First-principles data

| Crystal | Symmetry | System | Method | Result |
|---|---|---|---|---|
| hexagonal GeSb4Te7 | P-3m1 | Bi substituting for Sb (site 2 of 2), 1 in 16 | optB86b-vdW | theoretical HOMO-LUMO energy gap ΔE_HL 0.169 eV |
| ScAlN2 | R-3m | (10-10) surface, 4.4 Å film | HSE06 | CBM depth below vacuum 2.9 eV |